Pt5Zn3 (Cmmm); r²SCAN (remark: metallic, and in good metals electrons carry most of the heat); bulk over shear modulus 3.00; longitudinal sound speed 4.29 km/s; transverse sound speed 2.06 km/s; mean sound speed 2.32 km/s; Debye temperature 283 K; minimum lattice thermal conductivity 0.79 W/(m K)
Pr2SiO4Te (#14); r²SCAN; mean Bader charge (Pr) 2.17 e; mean Bader charge (Si) 3.30 e; mean Bader charge (O) -1.60 e; mean Bader charge (Te) -1.24 e
ordered Ba2GeTe2.5Se1.5 (#1); r2SCAN+rVV10; shear modulus 13.6 GPa; Young's modulus 35.3 GPa; Poisson ratio 0.30; density 5.35 g/cm³; hydrostatic bulk modulus 28.7 GPa; universal anisotropy index 1.7
GaFeMn2N (#12); r²SCAN; log moment slope with log volume 0.92; hydrostatic bulk modulus 127 GPa